Calculated properties

Task: estimate the HSE06 ΔSCF on r2SCAN+rVV10 geometries result for a C atom (bonded to 3 H and O) of intact adsorbed MeOH on aminated monoclinic HfO2(001) (bridging NH2: 3.8 nm⁻², bridging OH: 3.8 nm⁻²) (coverage 0.95 per nm²) (remark: not checked against measurements; the surface is metastable, as it has a lower form).
Answer: shift in carbon 1s binding energy from that of C bonded to 3 H and O in methanol vapor -0.65 eV

Q: What does TASK on r2SCAN geometries give for P63mc AlN containing 1.3×10²¹ cm⁻³ of Se_N substitutional defects (2.78% of N sites) (periodic array of neutral dopants, at the undoped r2SCAN lattice, site symmetry m, no spin-orbit coupling) (remark: not checked against measurements)?
A: The E_V(doped) − E_V(undoped) with the host cores aligned is 0.033 eV, the VBM spectral weight is 89 %, the projection of the VBM state onto Se is 8.3 %, the E_v(minority spin) − E_v(majority spin) is 0.013 eV, the doping-induced conduction band edge shift (aligned at the host cores) is -0.023 eV and the spectral weight P_Km(k) of the conduction band edge state is 75 %.

Task: estimate the DFT (PBEsol) result for (Pb, H) co-doped rutile TiO2 (1 Ti-site Pb and 2 interstitial H in 16 f.u.) (lowest arrangement found, stress-free, space group P1, the ideal rutile cell's axes a ≤ b) (remark: the same calculation in PBEsol on the r2SCAN+rVV10 structure missed its lab check; the rutile cell can't hold a distortion that may lower it; the gap is narrow, which makes responses unsure).
Answer: a-axis high-frequency permittivity ε_∞ 7.21, high-frequency dielectric constant along b 7.28 and ε_∞ (E ∥ c) 8.22

Task: estimate the HSE06 (partly with r2SCAN force constants) + T-matrix and Boltzmann transport result for interstitial gold in zinc-blende GeSi (#216) (ordered model, charge +1, no free-carrier scattering, 1e20 defects/cm³, 300 K, relaxation-time approximation) (remark: the same calculation in r2SCAN missed its lab check on dopants that give free carriers; may not be converged in the phonon mesh; the real, disordered material conducts heat much less well; rough, as an atom is too loosely held to be harmonic).
Answer: phonon frequency at 50% thermal conductivity accumulation 1.6 THz and phonon mean-free-path threshold below which 50% of heat conduction occurs 140 nm

Q: What does DD-RSH-CAM give for zirconium replacing carbon in silicon carbodiimide nitride (Si2CN4) (#41)?
A: The zero-phonon line for electron capture in charge state +1 is 4.85 eV, the relaxation energy E_rel (electron capture, initial charge +1) is 0.96 eV, the mean phonon energy E_ph for capture of an electron by the +1 charge state is 91 meV, the lower limit of the Huang-Rhys parameter for electron capture at q = +1 is 10.5, the classical nonradiative multiphonon (NMP) barrier for electron capture in charge state +1 is 3.97 eV and the PL peak position for radiative electron capture by the +1 charge state is 3.89 eV.

Task: estimate the detailed balance with unit sticking on RPBE//rev-vdW-DF2 result for adsorbed Ni(CH2CHCH2)2 on Ni–Si-terminated NiSi(010) (lattice constants ordered b < a < c) (remark: the same calculation in rev-vdW-DF2 missed its lab check on binding energies; some starts fell apart, so it may be short-lived).
Answer: log10 k_des(200 °C) in s⁻¹ 1.5, log10 k_des(300 °C) in s⁻¹ 4.6 and log10 k_des(400 °C) in s⁻¹ 6.7

Q: What does r2SCAN meta-GGA give for an O atom (bonded to 2 In and 2 Zn; 2.49 Å from the defect) at an O vacancy holding one H (charge -1; as H on metal; the missing O was bonded to 1 In and 2 Ga; nearest metals Ga at 1.7 Å, Ga at 1.8 Å, In at 2.4 Å, Zn at 2.8 Å and Zn at 3.2 Å) in InGaZnO4 in the amorphous state (remark: such values missed their lab check; a learned potential made the glass; metals trap two of the electrons, and in HSE06 such forms are almost never as stable as charge +1)?
A: The ¹⁷O quadrupolar coupling constant C_Q is 1.84 MHz and the quadrupolar asymmetry parameter η_Q is 0.45.

Q: What does B3LYP-D4/C-PCM give for Ge–Si bond scission in aqueous Ge(SiH3)2(OH)-SiH3, a molecular model of SiGe, by H2O with the aid of H3PO4 (3 further explicit waters, etchant at 1 mol/L, direct path with no adduct) (remark: this method missed its lab check; ωB97M-V's barriers for Ge and SiGe are far above those from measured etch rates)?
A: The Gibbs free energy at 25 °C of the upper point relative to the lower point (points taken from the ωB97M-V barrier) is 161.6 kJ/mol.

Q: What does r2SCAN on HSE06 geometries give for Mn on Ga's site next to a vacancy of Ga in wurtzite GaN (P63mc) (charge -3, spin 2, about Cs symmetry, nucleus: Ga with 4 N at 1.93 to 1.96 Å, 3.27 Å from the atom with the most spin, mean of 2 alike) (remark: may be spin-contaminated; the isotropic part lacks core polarization; in a test radical the isotropic part was over 25% off the all-electron value)?
A: The isotropic hf interaction constant a of ⁶⁹Ga is 12.1 MHz and the axial hyperfine coupling constant b of ⁶⁹Ga (with A∥ = a + 2b) is 0.66 MHz.

Q: What does rev-vdW-DF2 give for the reaction H2O* + O* → 2 OH* on Si-terminated HfSi(210) (axes b < c < a) (remark: this method missed its lab check)?
A: The activation energy relative to the separately adsorbed reactants is 0.46 eV.

Q: What does LC-ωPBE-D3(BJ)/SMD//B3LYP-D4 give for the aqueous reaction SiF3-N(SiH3)2 + HF + H3PO4 (Si–N cleavage, silicon nitride cluster model) (3 further explicit waters, etchant at 1 mol/L, its parts already together, associative path) (remark: this method missed its lab check; another of the molecules may react from a side branch more easily; ωB97M-V's Si-N barriers are far below those from measured etch rates)?
A: The maximum Gibbs energy rise from the reactants or any minimum to a later transition state at 25 °C is 33.5 kJ/mol and the log10 of the pseudo-first-order Eyring rate constant per bond in s⁻¹ at 25 °C and 1 mol/L preassociated etchant is 6.9.

Q: What does r2SCAN meta-GGA give for an extra Rh atom in amorphous SiOₓ with x = 1.5 (charge +1, mean over cells) (remark: the glass is a bond-switching model; charge or spin leaves the guest in some cells; an electronic state is unsure)?
A: The net spin moment at the transition state of migration is 0.0 μ_B, the d_NN(Rh) at the migration transition state is 2.10 Å and the deformation energy of the glass at the diffusion transition state is 4.02 eV.

Q: What does r2SCAN meta-GGA give for a free-standing 1.18 nm thick (001) film of ditungsten nitride (W2N) (#141) (18 atomic layers, both faces W-terminated and cut 0.14 Å above the next N layer)?
A: The g(E_F), electronic density of states per atom at the Fermi level is 0.580 states/(eV atom).

Task: estimate the RPBE result for a single Bi adatom at a B step (with a triangular microfacet) of Zn(0001) (remark: the adatom is metastable, as it's lower once it enters or rearranges the surface).
Answer: E(step foot) − E(terrace) -0.599 eV

Q: What does r2SCAN meta-GGA give for a Zn atom (bonded to 4 O; 2.87 Å from the defect) at an O vacancy (charge +2; the missing O was bonded to 2 Ga and 2 Zn; nearest metals Ga at 2.0 Å, Zn at 2.4 Å, Ga at 2.8 Å, Zn at 2.9 Å and Zn at 3.3 Å) in amorphous In-Ga-Zn oxide (In:Ga:Zn = 1:4:1) (remark: such values missed their lab check; a learned potential made the glass)?
A: The ⁶⁷Zn quadrupole coupling constant (C_Q) is 20.1 MHz and the quadrupolar asymmetry parameter η_Q is 0.87.

Task: estimate the PBE0-D3(BJ)//ωB97X-D3(BJ) result for the pre-reaction complex of the gas-phase protolysis BCl(OH)2 + H2O → B(OH)3 + HCl (singlet) (remark: not checked against measurements).
Answer: H − H(separated reactants) at 298 K -30.4 kJ/mol

Q: What does rev-vdW-DF2 give for CH3 on Al/Rh-terminated RhAl(110) with 9.9 preadsorbed Al atoms/nm² (1.01 nm² cell)?
A: The minimum adsorbate–surface C–Al distance is 1.97 Å and the r(C–H) within the adsorbate is 1.10 Å.

Task: estimate the RPBE on r2SCAN geometries result for dissolved Rh in HfN (Fm-3m) (rich limits set by the pure elements or spontaneous vacancies, ignoring other compounds) (remark: the same calculation in r2SCAN missed its lab check).
Answer: Q (V_Hf mechanism, equilibrium, Hf-rich, from the most stable site) 3.56 eV, Hf-rich equilibrium activation enthalpy of diffusion via V_N, with its most stable site as the zero of energy 2.96 eV, N-rich equilibrium activation enthalpy of diffusion via V_Hf, with its most stable site as the zero of energy 2.61 eV and Q (V_N mechanism, equilibrium, N-rich, from the most stable site) 5.08 eV

Q: What does LAK on r2SCAN geometries give for a Ga atom (neighbours O at 1.85, 1.89, 1.90, 1.91 and 2.12 Å; nearest metal Ga at 2.85 Å; 4.37 Å from the defect) at an O vacancy holding one H (charge 0; as H on metal; the missing O was bonded to 3 Ga; nearest metals Ga at 1.5 Å, Ga at 1.7 Å, Ga at 2.7 Å, Ga at 2.8 Å and Ga at 3.4 Å) in amorphous Ga2O3 (remark: not checked against measurements; a learned potential made the glass; the isotropic part lacks core polarization; this form is never the stable one in HSE06)?
A: The ⁶⁹Ga isotropic HFC constant is 62.1 MHz, the ⁶⁹Ga hyperfine tensor eigenvalue closest to zero is 59.2 MHz, the principal value of A(⁶⁹Ga) with the second-largest magnitude is 59.4 MHz and the ⁶⁹Ga hyperfine coupling A_zz (largest-magnitude principal value) is 67.6 MHz.

Task: estimate the r2SCAN+rVV10 result for tetragonal (P42/nmc) HfO2 with S on 1.56% of the anion sites (stress-free, Hf32O63S cell) (remark: not checked against measurements; the tetragonal cell is distorted, and is tetragonal only on average).
Answer: shortest edge length of the pseudo-cubic unit cell 5.083 Å, length of the middle pseudocubic axis 5.092 Å and longest pseudocubic axis 5.239 Å

Q: What does LAK with a full core hole on r2SCAN geometries give for an O atom (neighbours Zn at 2.03 Å (which has 4 O), In at 2.17 Å (5 O), In at 2.18 Å (5 O), In at 2.31 Å (5 O)) in amorphous oxide of In and Zn in the atomic ratio 2:1 (defect-free, quenched sample 4, 1 eV broadening, energy scale calibrated to ZnO's measured peak) (remark: not checked against measurements; a learned potential made the glass)?
A: The cross section at the 1st of 2 maxima in the O K-edge NEXAFS spectrum is 1.21 Mb and the O K-edge absorption cross section at the 2nd of 2 peaks is 0.74 Mb.

Q: What does r2SCAN meta-GGA give for C on Al's site at the threading mixed (a+c) dislocation in aluminium nitride (AlN) (#186) (Burgers vector 1/3⟨11-23⟩, line along [0001], glide plane (1-100), lowest core structure found, one defect per 10.0 Å of line) (remark: this method missed its lab check in Si; may not be converged with the cell's size)?
A: The E_b to the dislocation (E_b > 0 attractive), E_F − E_VBM = 0.9 eV is 4.46 eV and the E_b to the dislocation (E_b > 0 attractive), E_F − E_VBM = 3.58 eV is 5.25 eV.

Q: What does r2SCAN ΔSCF give for an N atom (bonded to 5 Ta at 2.11 to 2.28 Å; 2.5 Å from the defect's centre; in the electrode's outer plane) at interstitial O (1.9 Å into the amorphous HfO2 from the electrode's outer plane) in a stack of amorphous HfO2 between TaN(001) electrodes with 4.8 more O per nm² (remark: atoms' shifts narrowly missed their lab check; one small model of the interface; the stack has a lower, rebuilt form; includes a wider rearrangement of the stack)?
A: The N 1s CEBE (zero at E_F, scale calibrated to one measured line) is 397.60 eV and the shift in the nitrogen 1s binding energy from its average in the interior of the electrode in the structure without the defect is -0.42 eV.

Q: What does r2SCAN on PBEsol geometries give for randomly placed V atoms on Ir sites in Ir (Fm-3m) (12.0 per 100 lattice sites)?
A: The g(E_F), electronic density of states per atom at the Fermi level is 0.80 states/(eV atom).

Task: estimate the r2SCAN meta-GGA result for a Ga atom (bonded to 4 O; 3.96 Å from the defect) at interstitial H (charge -1; as a hydroxyl; nearest metals Ga at 2.4 Å, Ga at 2.4 Å, Ga at 2.6 Å, Ga at 2.9 Å and Ga at 3.0 Å) in amorphous oxide of Ga and Zn in the atomic ratio 2:1 (remark: such values missed their lab check; a learned potential made the glass; metals trap two of the electrons; includes a lasting rearrangement of the glass).
Answer: ⁷¹Ga quadrupole coupling C_Q (eQV_zz/h) 8.6 MHz and quadrupolar asymmetry parameter η_Q 0.46

Task: estimate the PBEsol on r2SCAN geometries result for nitrogen-vacancy-assisted migration of nitrogen-site bismuth in TaTiN2 (#141) (an ordered alloy) (remark: not checked against measurements).
Answer: solute–vacancy binding energy (positive = attractive) 1.23 eV

Q: What does HSE06//r2SCAN+rVV10 give for 4H-SiC(0001)–H (one H per topmost Si) after Cl substitution at 12.2 sites per nm² (0.98 nm² cell) (remark: a rebuilt layer, which a real surface needn't reach; on the hexagonally stacked one of this polytype's two terraces; r2SCAN+rVV10 missed its lab check on level shifts)?
A: The E_VBM − E_vac for the upper half of the slab is -6.92 eV and the E_LUMO − E_vac for the upper half of the slab is -4.26 eV.

Task: estimate the r2SCAN on HSE06 geometries result for a sodium–vacancy defect pair (Na_Zn–V_O) in wurtzite zinc monoxide (#186) (charge 0, spin 1/2, about Cs symmetry, nucleus: O with 4 Zn at 1.93 to 2.01 Å, 4.6 Å from the atom with the most spin) (remark: this charge is never the stable one).
Answer: e²qQ/h for ¹⁷O -1.01 MHz and integrated spin magnetization in the atom's Voronoi volume 0.023 electrons

Q: What does HSE06 ΔSCF give for an O atom (bonded to 1 Si at 1.62 Å and 1 Hf at 1.97 Å with an angle of 105°; 3.2 Å from the defect's centre; 0.4 Å into the amorphous SiO2 from the interface) at an O vacancy with 2 Al in place of 2 Hf beside it (charge -2; 1.3 Å into the monoclinic HfO2 from the interface) in a stack of monoclinic-phase (001) HfO2 on top of a-SiO2 (remark: atoms' shifts narrowly missed their lab check; one small model of the interface; includes a wider rearrangement of the stack)?
A: The ΔE_B(O 1s) relative to the same atom in the defect-free system is -1.86 eV.

Task: estimate the HSE06 on r2SCAN geometries result for an O atom (bonded to 1 In and 2 Zn; 3.63 Å from the defect) at an O vacancy holding one H (charge +1; as H on metal; the missing O was bonded to 4 In; nearest metals In at 2.1 Å, In at 2.2 Å, In at 2.4 Å, In at 2.7 Å and Zn at 3.0 Å) in amorphous phase of In-Ga-Zn-O with 2:1:3 cation stoichiometry (remark: such values missed their lab check; a learned potential made the glass).
Answer: ¹⁷O quadrupolar coupling constant C_Q 5.44 MHz

Task: estimate the RPBE//r2SCAN+rVV10 result for the etch step (*Ge)GeH2(OH) + H(g) → *Ge• + GeH3(OH)(g) (H• breaking the last Ge-Ge back bond) on mono-H-terminated Ge(111), one H per top-layer Ge (1.25 nm² cell) (remark: r2SCAN+rVV10 missed its lab check on barriers; no saddle was found; semilocal DFT tends to lower or remove radicals' barriers).
Answer: effective barrier including desorption, defined as the largest rise from any state to a later state 0.04 eV

Q: What does rev-vdW-DF2 give for an ordered monolayer of the carboxylic acid C12H22O2 (R-COOH → RCOO* + ½ H2, R = undec-10-enyl) on clean Pt(111) single-crystal surface (4.28 molecules per nm², 2 per cell) (remark: not checked against measurements)?
A: The ΔE_rxn per molecule (vs uncoated surface + gas, negative if favourable) is -1.08 eV, the energy change per unit area on reaction of the gas with the uncoated surface (negative if energy is released) is -4.6 eV/nm² and the work function of the bare surface is 5.99 eV.